Computed values

| Crystal | Symmetry | System | Method | Remark | Result |
|---|---|---|---|---|---|
| isolated slab with 8 metal-atom layers built from bulk P21/c Hf$_{0.5}$Zr$_{0.5}$O$_{2}$ in the (110) orientation | - | hafnium planes alternating with zirconium planes, each surface carrying 1 NH in place of 1 O per 38 Å² cell | PBEsol on r2SCAN+rVV10 geometries | not checked against measurements | E$_{surf}$ (mean of both faces, relative to the crystal and free NH3 and H2O at 0 K) 1.9 J m-2; ΔE vs. bulk m-phase (P21/c) and free NH$_{3}$ and H$_{2}$O at 0 K 567.9 meV per cation; energy of the parent bulk crystal relative to the bulk monoclinic (P21/c) phase 0.1 meV per cation; reaction energy relative to the bare film per O replaced by NH, with NH$_{3}$ consumed and H$_{2}$O released (negative if favorable) 1.084 eV |
| gaseous Ru(C4H6)(CO)⁺ | - | doublet, cation of: (butadiene)(carbonyl)ruthenium | ωB97X-D3(BJ) | - | Hirshfeld charge of the ruthenium atom 0.55 e; Hirshfeld charge on the butadiene ligand 0.34 e; Hirshfeld (stockholder) charge of bound CO 0.11 e; unpaired spin population on ruthenium from Hirshfeld analysis 1.00; Hirshfeld spin population on the butadiene ligand -0.01; unpaired spin population on the carbon monoxide ligand from Hirshfeld analysis 0.00 |
| (101) surface of α-cristobalite SiO$_{2}$ with a single-silanol density of 4.9 nm⁻² | - | C atom (bonded to 3 H and Al; one of 2 alike) of intact adsorbed AlHMe2, adsorbed at a surface density of 0.61 × 10¹⁴ per cm² | HSE06 ΔSCF on r2SCAN+rVV10 geometries | not checked against measurements | core-level C 1s binding-energy shift (relative to C bonded to 3 H and Al in gaseous AlHMe2) -1.02 eV |
| amorphous indium gallium zinc oxide with an atomic ratio of In:Ga:Zn = 1:1:2 | - | Zn atom (bonded to 4 O; 3.10 Å from the defect) at interstitial H (charge -1; as a hydroxyl; nearest metals Ga at 2.5 Å, In at 2.7 Å, Ga at 2.8 Å, In at 3.0 Å and Zn at 3.1 Å) | r2SCAN | such values missed their lab check; a learned potential made the glass; the structure isn't a minimum in HSE06; metals trap two of the electrons, and in HSE06 such forms are almost never as stable as charge +1; includes a lasting rearrangement of the glass | nuclear quadrupole coupling constant C_Q of ⁶⁷Zn 34.7 MHz; η$_{Q}$ 0.39 |
| gas-phase dissociation Mo(EtCp)(NO) → Mo(NO) + EtCp | - | - | PBE0-D3(BJ)//ωB97X-D3(BJ) | not checked against measurements; a ground state's spin is unsure | BDE(0 K) 3.51 eV |
| chlorine-doped β-Ga$_{2}$O$_{3}$ (C2/m) at a doping level of 9.5×10²⁰ cm⁻³ (1.67% of the oxygen sites) | - | periodic array of neutral dopants, site beside 3 Ga (1 of them tetrahedral), at the undoped r2SCAN lattice, no spin-orbit coupling | r2SCAN | not checked against measurements | band velocity at E$_{F}$ normalised to the undoped value after correction for band folding by the dopant array 0.99; Bloch spectral weight of the unfolded band at the Fermi level E$_{F}$ 98 %; chlorine admixture in the band at the Fermi energy 0.9 %; projected weight of the undoped band on the atom to be replaced, at the Fermi surface 0.9 % |
| amorphous In-Ga-Zn oxide (In:Ga:Zn = 2:2:1) | - | In atom (bonded to 6 O at 2.11 to 2.29 Å), defect-free, quenched sample 7 | HSE06 on r2SCAN geometries | such values missed their lab check, which had only other elements; a learned potential made the glass | C_Q (e²qQ/h) of ¹¹⁵In -195 MHz |
| surface reaction CH$_{3}$C(ads) → CH$_{2}$C(ads) + H(ads) on the Mo/N-terminated (001) plane of β-Mo$_{2}$N | - | - | optB88-vdW//rev-vdW-DF2 | not checked against measurements | reaction energy relative to isolated adsorbed species, without coadsorbate interactions -0.14 eV |
| zinc-blende silicon carbide | - | Cr-for-Si substitution, most favourable atomic arrangement for each defect charge | HSE06 | not checked against measurements | V$_{rel}$ (q = 0) 2.8 Å³; strain derivative of the formation energy in charge state 0 under tensile biaxial strain in the (001) plane -55 meV/%; strain derivative of the defect formation energy under uniaxial tension along [110], charge state 0 -29 meV/% |
| amorphous Al2O3 with 7.2 OH per nm² | - | reaction Mo(C6H6)2 → Mo(C6H6)* + C6H6 at a full inhibitor layer of acetic acid (bound by AcOH + OH* → C2H3O2* + H2O; 5.4 per nm²), 1.11 nm² cell | optB88-vdW//r2SCAN+rVV10 | not checked against measurements; a structure isn't fully relaxed; from a constrained structure, not a true saddle; one patch of a glass that a learned potential made; the reference layer relaxed to a lower form; the slab has a lower form; the true top may be higher | saddle-point energy relative to the isolated reactants 3.03 eV; shift of the transition-state energy by the inhibitor, inhibited less uninhibited surface, each at its best site 2.41 eV |
| *CCHCHCHC(C)O → *CCHCHCC(C)O + *H over Ir(211) | - | - | optB88-vdW//rev-vdW-DF2 | not checked against measurements | reaction energy relative to isolated adsorbed species, without coadsorbate interactions -0.07 eV |
| LaPdCd$_{2}$ | #63 | r2SCAN-relaxed structure, a < c < b | PBEsol + Boltzmann transport with a constant mean free path | the same calculation in r2SCAN missed its lab check; so anisotropic that a polycrystal's value can lie far from the mean | Hall carrier density at 295 K from the absolute value of the average Hall coefficient 1.77 ×10²² cm⁻³; Hall mobility per nm of mean free path at 295 K 1.64 cm²/(V s) |
| Ru(0001)/bcc Ta(110) CSL heterointerface containing Co | - | substituting on the most compressed Ru site, one solute atom per 0.76 nm², matched at 6:5 surface cells, rotated by 19.5°, Ta strained by 0.2% and -1.8% | r2SCAN | not checked against measurements; an idealized interface, with no sites tried inside the Ta | segregation energy relative to a substitutional site in bulk Ru (negative = favorable segregation) -0.07 eV |
| magnesium aluminate | #227 | decohesion between adjacent (311) planes, spinel structure, a cut that shares one atomic plane's atoms between the two sides, with O outermost on both sides | r2SCAN | this cut was chosen for its relaxed work, and a flat one may break fewer bonds | rigid decohesion energy at an opening of 0.15 Å 0.199 J m-2; rigid decohesion energy at an opening of 0.3 Å 0.651 J m-2; rigid decohesion energy at an opening of 0.45 Å 1.210 J m-2; rigid decohesion energy at an opening of 0.51 Å 1.443 J m-2; rigid decohesion energy at an opening of 0.6 Å 1.792 J m-2; rigid decohesion energy at an opening of 0.8 Å 2.529 J m-2 |
| Be-doped rock-salt MgO (1 Be replacing Mg in 16 formula units) | - | (001) epilayer, -1% equibiaxial strain, Cm symmetry, pseudocubic axes chosen so that a ≤ b | PBEsol | the same calculation in r2SCAN+rVV10 missed its lab check; r2SCAN+rVV10 missed a lab check of how strain shifts anatase's soft mode | polar soft-mode frequency ω$_{SM}$ along a 398 cm⁻¹; soft-mode frequency (E ∥ b) 398 cm⁻¹; ω$_{soft}$ (E ∥ c) 346 cm⁻¹; soft-mode dielectric strength normalised to the sum over all polar phonons (E ∥ a) 0.10; fractional soft-mode contribution to ε$_{ion}$ along b 0.10; Δε$_{soft}$/ε$_{ion}$ along c 0.25 |
| tricarbonyl(1,3-cyclohexadiene)ruthenium adsorbed on Co(0001), with a full layer of H in fcc hollows | - | molecularly adsorbed at 1.19 per nm² | r2SCAN+rVV10 | - | net Bader charge of the adsorbate -0.02 e; Φ(with adsorbate) − Φ(without adsorbate) -0.04 eV; magnitude of the net Hirshfeld spin moment on the adsorbate 0.00 μB |